Computed values

cubic TiPtSi [F-43m]
functional: TASK
direction-averaged hole mass mh (harmonic mean): 0.709 m₀

monoclinic AgSbBr4 [P2/m]
functional: SCAN
remark: doubtful
direction-averaged hole mass mh (harmonic mean): 1.540 m₀

MgZnGeO4 [Imma]
functional: DFT-PBEsol
remark: doubtful
direction-averaged hole mass mh (harmonic mean): 1.339 m₀

SiSSe [P3m1], sheet, 2 layers
functional: PBE+D3(BJ)
direction-averaged hole mass mh (harmonic mean): 0.402 m₀

monoclinic YCl3 [C2/m], isolated sheet, 1-layer slab
functional: r2SCAN+D3(BJ)
direction-averaged hole mass mh (harmonic mean): 2.942 m₀

monoclinic ordered BiSbS1.5Te0.5Se [Pm]
functional: PBE+D3(BJ)
remark: doubtful
direction-averaged hole mass mh (harmonic mean): 0.470 m₀

monoclinic HfGeSi4N8 [Pm]
functional: DFT-PBE
direction-averaged hole mass mh (harmonic mean): 1.235 m₀

monoclinic ZrSSe [C2/m], isolated sheet, 1-layer slab
functional: r2SCAN+D3(BJ)
remark: doubtful
direction-averaged hole mass mh (harmonic mean): 0.234 m₀

rhombohedral ordered In0.5Al1.5O3 [R3]
functional: DFT-PBE
direction-averaged hole mass mh (harmonic mean): 2.038 m₀

orthorhombic SnSSe [Pmn21]
functional: PBE+D3(BJ)
remark: doubtful
direction-averaged hole mass mh (harmonic mean): 0.597 m₀

Ag4SO [P-43m]
functional: PBE+U
direction-averaged hole mass mh (harmonic mean): 0.534 m₀

monoclinic ordered Ge0.5Si0.5O2 [C2]
functional: DFT-r2SCAN
remark: doubtful
direction-averaged hole mass mh (harmonic mean): 2.994 m₀

monoclinic BiSbS3 [P21/m], isolated sheet, 1-layer slab
functional: LDA (VWN)
remark: doubtful
direction-averaged hole mass mh (harmonic mean): 0.757 m₀

monoclinic ZnSnO3 [C2/m]
functional: DFT (LDA)
remark: doubtful
direction-averaged hole mass mh (harmonic mean): 2.748 m₀

2H β-GaSe, isolated sheet, 3-layer slab
functional: DFT (LDA)
direction-averaged hole mass mh (harmonic mean): 1.739 m₀

InGa2Al3As4P2 [P1]
functional: DFT-PBEsol
direction-averaged hole mass mh (harmonic mean): 0.179 m₀
enthalpy of mixing ΔH_mix from the P1 end members InGa2Al3As6 and InGa2Al3P6: 9.059 meV per atom